Computed values

| Compound | Space group | System | Functional | Remark | Result |
|---|---|---|---|---|---|
| RuRh$_{2}$Ga$_{3}$ | #123 | neutral Ga vacancy defect ($\mathrm{Vac_{Ga}}$) (14-fold site), pure-element reservoirs, 24-atom supercell | PET-OMat-S (machine-learned potential) | - | ΔE$_{f}$ 2.47 eV |
| Sc$_{4}$ZrN$_{5}$ | #71 | (010)-oriented surface, 8.9 Å slab | r²SCAN | - | computed band gap E$_{g}$ 0.00 eV |
| MnB | #141 | vanadium incorporated on the Mn sublattice, 1 out of 16 | r²SCAN | - | D(E) averaged from about 0.4 eV below to about 0.4 eV above E$_{F}$ 0.379 states/eV per atom; electron spin polarization in an energy window around E$_{F}$ 10.44 %; cell spin magnetic moment 32.29 μ_B; maximum local spin moment 2.372 μ_B |
| LaRhIn | P31m | neutral In vacancy, 27-atom cell, from the pure elements | rev-vdW-DF2 | doubtful: it includes the strain energy of another functional's geometry | ΔE$_{f}$ 1.99 eV |
| In$_{2}$SnSe$_{3}$ | #11 | - | HSE | - | E$_{f}$ -0.45 eV atom⁻¹ |
| WMo | #129 | (100)-oriented surface, 4.4 Å slab | HSE12s | - | computed band gap E$_{g}$ 0.00 eV |
| Ca$_{4}$SnGeTe$_{6}$ | #12 | - | GGA-PBEsol | - | transverse acoustic velocity v$_{T}$ in polycrystalline form 2.248 km/s; Debye temperature Θ$_{D}$ from the average sound velocity 237.9 K |
| Y$_{6}$Zn$_{5}$Sn | #71 | Sc incorporated on the Y sublattice ($\mathrm{Sc_{Y}}$) (next to 1 Sn, 6 Y and 7 Zn), with 16.7% scandium | LDA | - | D(E) averaged from about 0.4 eV below to about 0.4 eV above E$_{F}$ 0.778 states/eV per atom |
| Pb$_{8}$S$_{6}$SeTe | #10 | - | HSE | - | computed largest spacing between adjacent energy levels near the Fermi level 0.759 eV; computed energy separation between the highest filled and lowest empty states 0.759 eV |
| Pt4AgCu5 | - | (101) film, about 8 Å thick ({501} on the underlying tetragonal axes), with Ru for the outermost Cu | HSE | doubtful | work function 4.83 eV |
| Zn$_{4}$SeTe$_{3}$ | #215 | neutral interstitial Te ($\mathrm{Te_{i}}$), 32-atom simulation cell | r²SCAN | - | computed largest spacing between adjacent energy levels near the Fermi level 1.503 eV; computed energy separation between the highest filled and lowest empty states 1.503 eV |
| Pd3Te | I-4 | (110) surface, 14.4 Å film | WC | - | work function 4.53 eV |
| Zr$_{2}$Al | #63 | - | MACE-MPA-0 (machine-learned potential) | - | incompressibility 106 GPa |
| BaSrCoWO$_{6}$ | #216 | neutral Sr vacancy defect ($\mathrm{Vac_{Sr}}$), 40-atom simulation cell | GGA-PBEsol | not the ground state | D(E) averaged from about 0.4 eV below to about 0.4 eV above E$_{F}$ 0.376 states/eV per atom; electron spin polarization in an energy window around E$_{F}$ -78.60 %; cell spin magnetic moment 14 μ_B; maximum local spin moment 2.768 μ_B |
| Rb$_{2}$CrF$_{5}$ | #123 | neutral interstitial F ($\mathrm{F_{i}}$), 32-atom simulation cell | r²SCAN+rVV10 | doubtful | cell spin magnetic moment 0.019 μ_B; maximum local spin moment 2.318 μ_B |
| Li$_{2}$BaSrSb$_{2}$ | #164 | neutral Sr on the Li site ($\mathrm{Sr_{Li}}$), 24-atom simulation cell | LDA | - | computed largest spacing between adjacent energy levels near the Fermi level 0.769 eV; computed energy separation between the highest filled and lowest empty states 0.000 eV |
| LaCu3Ge2 | P63/mmc | (10-10) surface, 7.1 Å film | HSE | doubtful: it includes the strain energy of another functional's geometry | surface energy γ 1.37 J/m² |
| Al$_{2}$O$_{3}$ | #194 | (10-10)-oriented surface, 5.2 Å slab | HSE | - | VBM depth below vacuum 7.59 eV |
| Na$_{2}$Tl$_{3}$Br$_{5}$ | #12 | - | GW (G0W0 from r²SCAN) | - | computed band gap E$_{g}$ 4.22 eV |
| Sc$_{3}$ZnAl$_{3}$Ge$_{2}$ | #189 | (10-10)-oriented surface, 17.6 Å slab | LDA | - | work function 3.60 eV |
| Ta$_{5}$VRhNi | #25 | - | LAK | doubtful: it includes the strain energy of another functional's geometry | E$_{f}$ -0.16 eV atom⁻¹ |
| MgScPtAu | #216 | (110)-oriented surface, 11.5 Å slab | r²SCAN | - | nearest-neighbor distance averaged over all atoms 2.758 Å; z$_{max}$ − z$_{min}$ of the slab's atomic positions 9.407 Å; minimum distance between any two atoms 2.653 Å |
| VW$_{3}$CN$_{3}$ | #156 | (11-20)-oriented surface, 7.1 Å slab | GGA-PBEsol | - | surface energy γ 2.86 J/m² |
| NaSr2LaS4 | P2/m | neutral Sr vacancy (site 1 of 2), 32-atom cell | r²SCAN | doubtful: the moment doesn't fit the electron count, so bands are partly filled on this k-mesh | cell spin magnetic moment 1.753 μ_B; maximum local spin moment 0.367 μ_B |
| BaMg$_{5}$Al$_{2}$ | #71 | Si incorporated on the Al sublattice ($\mathrm{Si_{Al}}$), 1 out of 16 | r²SCAN | - | substitution energy E$_{sub}$ -0.49 eV |
| YBr$_{3}$ | #148 | two-dimensional (2D) nanosheet, 1-layer | r²SCAN+D3(BJ) | - | electron effective mass m* 1.30 m₀ |
| Fe$_{6}$CoPt$_{2}$Ni | #99 | (110)-oriented surface, 5.8 Å slab | HSE | doubtful: it includes the strain energy of another functional's geometry | surface energy γ 2.12 J/m² |
| La$_{3}$PdGa$_{3}$Ge$_{2}$ | #189 | - | HSE | doubtful: it includes the strain energy of another functional's geometry | E$_{f}$ -0.87 eV atom⁻¹ |
| Ba$_{2}$Sr$_{3}$SnS$_{6}$ | #5 | - | GGA-PBEsol | - | cell volume per atom 28.0 Å^3/atom |
| LaRhPdSbAs | #129 | neutral C at an interstitial site ($\mathrm{C_{i}}$), 30-atom simulation cell | HSE | - | D(E) averaged from about 0.4 eV below to about 0.4 eV above E$_{F}$ 0.323 states/eV per atom |
| Zr6AuSn | Pm-3 | Cd substituting for Sn, 1 in 4 | r²SCAN-L | - | D(E) averaged from about 0.4 eV below to about 0.4 eV above E$_{F}$ 0.915 states/eV per atom |
| Hf2TiCrN4 | I-4m2 | (100) surface, 6.6 Å film | SevenNet-0 (machine-learned potential) | - | surface energy γ 1.22 J/m² |